According to r2SCAN meta-GGA, Ag<sub>5</sub>Al<sub>2</sub>Ga (#71) has an Ag 4d PDOS at E<sub>F</sub> (states/eV/Ag atom) of 0.048, a Ga 4s PDOS at E<sub>F</sub> (states/eV/Ga atom) of 0.17, a Ga 4p PDOS at E<sub>F</sub> (states/eV/Ga atom) of 0.23 and an Al 3p PDOS at E<sub>F</sub> (states/eV/Al atom) of 0.36. According to r2SCAN meta-GGA, BaMgPdSn<sub>2</sub> (#119) has a Ba 5d PDOS at E<sub>F</sub> (states/eV/Ba atom) of 0.38, a Pd 4d PDOS at E<sub>F</sub> (states/eV/Pd atom) of 0.28, a Sn 5s PDOS at E<sub>F</sub> (states/eV/Sn atom) of 0.043 and a Sn 5p PDOS at E<sub>F</sub> (states/eV/Sn atom) of 0.52. At the r2SCAN meta-GGA level, BaNi<sub>4</sub>Sn<sub>2</sub>Sr (#187) shows a Ba 5d PDOS at E<sub>F</sub> (states/eV/Ba atom) of 0.45, a Sr 4d PDOS at E<sub>F</sub> (states/eV/Sr atom) of 0.28, a Ni 3d PDOS at E<sub>F</sub> (states/eV/Ni atom) of 0.72, a Sn 5s PDOS at E<sub>F</sub> (states/eV/Sn atom) of 0.025 and a Sn 5p PDOS at E<sub>F</sub> (states/eV/Sn atom) of 0.53. At the r2SCAN meta-GGA level, WIrP (Pnma) shows a W 5d PDOS at E<sub>F</sub> (states/eV/W atom) of 0.21, an Ir 5d PDOS at E<sub>F</sub> (states/eV/Ir atom) of 0.14 and a P 3p PDOS at E<sub>F</sub> (states/eV/P atom) of 0.029. At the r2SCAN meta-GGA level, AlMo<sub>6</sub>W<sub>5</sub> (#71) shows a W 5d PDOS at E<sub>F</sub> (states/eV/W atom) of 0.28, a Mo 4d PDOS at E<sub>F</sub> (states/eV/Mo atom) of 0.88 and an Al 3p PDOS at E<sub>F</sub> (states/eV/Al atom) of 0.23. At the r2SCAN meta-GGA level, CSc<sub>3</sub>Sn (#221) shows a Sc 3d PDOS at E<sub>F</sub> (states/eV/Sc atom) of 0.78, a Sn 5s PDOS at E<sub>F</sub> (states/eV/Sn atom) of 0.001, a Sn 5p PDOS at E<sub>F</sub> (states/eV/Sn atom) of 0.010 and a C 2p PDOS at E<sub>F</sub> (states/eV/C atom) of 0.030. According to r2SCAN meta-GGA, AgCuLaSn<sub>2</sub> (#119) has a La 5d PDOS at E<sub>F</sub> (states/eV/La atom) of 0.47, a La 4f PDOS at E<sub>F</sub> (states/eV/La atom) of 0.094, a Cu 3d PDOS at E<sub>F</sub> (states/eV/Cu atom) of 0.079, an Ag 4d PDOS at E<sub>F</sub> (states/eV/Ag atom) of 0.049, a Sn 5s PDOS at E<sub>F</sub> (states/eV/Sn atom) of 0.020 and a Sn 5p PDOS at E<sub>F</sub> (states/eV/Sn atom) of 0.28. According to r2SCAN meta-GGA, AuGa<sub>4</sub>In (#12) has an Au 5d PDOS at E<sub>F</sub> (states/eV/Au atom) of 0.096, an In 5s PDOS at E<sub>F</sub> (states/eV/In atom) of 0.17, an In 5p PDOS at E<sub>F</sub> (states/eV/In atom) of 0.27, a Ga 4s PDOS at E<sub>F</sub> (states/eV/Ga atom) of 0.098 and a Ga 4p PDOS at E<sub>F</sub> (states/eV/Ga atom) of 0.31. According to r2SCAN meta-GGA, Ag4BrF3 (Cmmm) has an Ag 4d PDOS at E<sub>F</sub> (states/eV/Ag atom) of 0.017, a Br 4p PDOS at E<sub>F</sub> (states/eV/Br atom) of 0.042 and a F 2p PDOS at E<sub>F</sub> (states/eV/F atom) of 0.005. According to r2SCAN meta-GGA, In<sub>4</sub>IrNiSr<sub>2</sub> (#38) has a Sr 4d PDOS at E<sub>F</sub> (states/eV/Sr atom) of 0.34, a Ni 3d PDOS at E<sub>F</sub> (states/eV/Ni atom) of 0.40, an Ir 5d PDOS at E<sub>F</sub> (states/eV/Ir atom) of 0.56, an In 5s PDOS at E<sub>F</sub> (states/eV/In atom) of 0.050 and an In 5p PDOS at E<sub>F</sub> (states/eV/In atom) of 0.42. According to r2SCAN meta-GGA, CuGdSn (#186) has a Gd 5d PDOS at E<sub>F</sub> (states/eV/Gd atom) of 0.19, a Gd 4f PDOS at E<sub>F</sub> (states/eV/Gd atom) of 0.010, a Cu 3d PDOS at E<sub>F</sub> (states/eV/Cu atom) of 0.030, a Sn 5s PDOS at E<sub>F</sub> (states/eV/Sn atom) of 0.002 and a Sn 5p PDOS at E<sub>F</sub> (states/eV/Sn atom) of 0.071. According to r2SCAN meta-GGA, C<sub>4</sub>Hf<sub>4</sub>Zr (#87) has a Hf 5d PDOS at E<sub>F</sub> (states/eV/Hf atom) of 0.28, a Zr 4d PDOS at E<sub>F</sub> (states/eV/Zr atom) of 0.39 and a C 2p PDOS at E<sub>F</sub> (states/eV/C atom) of 0.088.